According to r2SCAN, Remeika phase Ca3Co4Sn13 has a Ca-projected mean phonon frequency of 153 cm-1, a Co-projected mean phonon frequency of 189 cm-1 and a Sn-projected mean phonon frequency of 100 cm-1. According to r²SCAN + SOC, electrons in ScIn(BO3)2 in R-3 has a maximum S²σ/τ at 300 K for abs(S) ≥ 100 μV/K of 14 ×10¹⁰ W/(m K² s). At the r²SCAN+rVV10 level, Ba2CuO2Br in R-3m shows a maximum phonon frequency of 688 cm-1, a maximum ωLO(Γ) of 688 cm-1, a mean phonon frequency of 198 cm-1, a θD (from mean phonon frequency) of 380 K, a maximum phonon gap of 215 cm-1 and a zero-point energy of 36.9 meV/atom. At the r²SCAN and r²SCAN+rVV10 level, Cd4TeSe2S in I-42m (remark: signs depend on the cell's orientation) shows a clamped-ion electro-optic coefficient r41 of 3.16 pm/V and a clamped-ion electro-optic coefficient r63 of 3.19 pm/V. At the HSE06 + SOC level, holes in monoclinic Y2SnTe4 in C2/m shows a thermopower at 300 K for a doping level of 1e+18 cm⁻³ of 422 μV K⁻¹, a thermopower at 300 K for a doping level of 1e+19 cm⁻³ of 230 μV K⁻¹, a thermopower at 300 K for a doping level of 1e+20 cm⁻³ of 87 μV K⁻¹ and a thermopower at 300 K for a doping level of 1e+21 cm⁻³ of 24 μV K⁻¹. At the r2SCAN level, MgZrN2 in I41/amd shows a F_vib(50 K) of 68 meV/atom, a F_vib(100 K) of 67 meV/atom, a F_vib(200 K) of 60 meV/atom, a F_vib(298 K) of 46 meV/atom, a F_vib(600 K) of -32 meV/atom and a F_vib(1000 K) of -192 meV/atom. According to r²SCAN+U, SrCrF6 in C2/m (remark: has imaginary modes; without LO-TO splitting) has a highest phonon wavenumber at q = 0 (without LO–TO splitting) of 633 cm-1. According to HSE06 + SOC, electrons in Sc2Ge2O7 in Fd-3m has a thermopower at 600 K for a doping level of 1e+18 cm⁻³ of -789 μV K⁻¹, a thermopower at 600 K for a doping level of 1e+19 cm⁻³ of -591 μV K⁻¹, a thermopower at 600 K for a doping level of 1e+20 cm⁻³ of -393 μV K⁻¹ and a thermopower at 600 K for a doping level of 1e+21 cm⁻³ of -199 μV K⁻¹.